Ni2Si in No. 62, migration of the iridium interstitial, axes b < a < c
functional: r²SCAN
net Bader charge of the Ir atom in the transition state: -1.51 e
transition-state iridium magnetic moment: 0 μB
transition-state relaxation volume: 26.4 Å^3
minimum Ir-Si distance at the transition state: 2.19 Å
minimum Ir-Ni distance at the transition state: 2.28 Å

4H-SiC in P63mc, interstitial Ir, 4H polytype, charge -1, atom: Ir with 4 C at 2.02 to 2.24 Å and 6 Si at 2.15 to 2.59 Å, part of the defect
functional: r²SCAN
ground-state Bader charge of Ir: -1.29 e

Ir_i in amorphous Nb2O5, charge +2, mean over cells' lowest sites
functional: r²SCAN
remark: a learned potential made the glass; charge or spin leaves the guest in some cells
QTAIM charge of Ir: 1.33 e
net spin moment: 1 μB

bare Ir(111) surface, surface Ir atom (bonded to 9 Ir, and to O of the adsorbate; 0.1 Å above the adsorbate-free surface's top heavy atom) beside intact adsorbed SiMe3(OH), coverage 0.98 per nm²
functional: r²SCAN on r²SCAN+rVV10 geometries
ground-state Bader charge of Ir: 0.13 e
final-state partial charge on Ir from Bader analysis, including the charge of the core hole: -0.03 e